First-principles data

## MgInGaS4 (No. 74)
DFT (r2SCAN) results
average volume per atom: 21 A^3/atom

## Rb2ZrAt6 (No. 225)
r2SCAN+rVV10 results
average volume per atom: 46 A^3/atom

## Cs2NaLiSe2 (No. 72)
r2SCAN+rVV10 results
average volume per atom: 31 A^3/atom

## CsBaPO4 (Pnma)
DFT (r2SCAN) results
average volume per atom: 17 A^3/atom